First-principles data

When Ti substituting for Mo (Ti(Mo)) in molybdenite (MoS₂) [P6₃/mmc] is calculated with r²SCAN+rVV10 (remark: the spin is unsure), the unpaired-electron count n_unp at a net charge of 0 is 0.0, the unpaired-electron count n_unp at a net charge of -1 is 1, the unpaired-electron count n_unp at a net charge of -2 is 0.0 and the μ_Ti in the PAW sphere at defect charge state q = -1 is 0.10 μ_B.
When the reaction O-H* + Ta(NtBu)(NMe2)3 → O-Ta(NHtBu)(NMe2)3* (Ta(NtBu)(NMe2)3 = (tert-butylimido)tris(dimethylamido)tantalum) on methyl-terminated amorphous SiO₂ with residual OH (2.8 Si-CH₃ and 1.4 OH per nm²), a model of SiOCH (lateral cell area: 1.45 nm²) is calculated with r²SCAN+rVV10 (remark: one patch of a glass that a learned potential made; the slab may have a lower form), the H–N separation at the saddle point for the bond that forms is 1.21 Å, the Ta–O separation at the saddle point for the bond that forms is 2.97 Å, the dTS(O–H) of the bond cleaved in the reaction is 1.29 Å and the lower limit of the transition-state imaginary frequency is 475 1/cm.